First-principles data

cuprite cuprous oxide was studied in PBE, where its lattice constant a equals 4.322 Å, its density equals 5.888 g/cm³ and its mean distance to the nearest neighbour equals 1.871 Å. In experiments on it, a = 4.27 Å (cubic, 300 K) and the density is 6.1047 g/cm³ (cuprite, 299 K, X-ray density).